Computed values

Within B2GP-PLYP-D3(BJ)//ωB97X-D3(BJ), gaseous MoCpMe⁻ (doublet, anion of: (cyclopentadienyl)(methyl)molybdenum) is found to have an electronic energy of the sextet relative to the doublet of 0.46 eV and a quartet-state electronic energy with respect to the doublet state of 0.58 eV.
gaseous Mo(MeCp)(CO) (name: carbonyl(methylcyclopentadienyl)molybdenum) was studied in ωB97M-V//ωB97X-D3(BJ) (remark: a ground state's spin is unsure), where its electronic energy of the sextet relative to the doublet equals 0.14 eV and its quartet-state electronic energy with respect to the doublet state equals 0.27 eV.
gaseous MnCl(CO)5⁺ (doublet, cation of: pentacarbonylchloromanganese) was studied in ωB97M-V//ωB97X-D3(BJ) (remark: a ground state's spin is unsure), where its electronic energy of the sextet relative to the doublet equals -0.03 eV.
Within ωB97M-V//ωB97X-D3(BJ), gaseous MoCp(CO) (name: carbonyl(cyclopentadienyl)molybdenum) (remark: a ground state's spin is unsure) is found to have an electronic energy of the sextet relative to the doublet of 0.10 eV and a quartet-state electronic energy with respect to the doublet state of 0.25 eV.
gaseous NiO2⁺ (doublet, cation of: nickel dioxide) was studied in PBE0-D3(BJ)//ωB97X-D3(BJ), where its electronic energy of the sextet relative to the doublet equals 0.14 eV.
Within B2GP-PLYP-D3(BJ)//ωB97X-D3(BJ), gaseous PdO2⁺ (doublet, cation of: palladium dioxide) is found to have an electronic energy of the sextet relative to the doublet of 0.28 eV.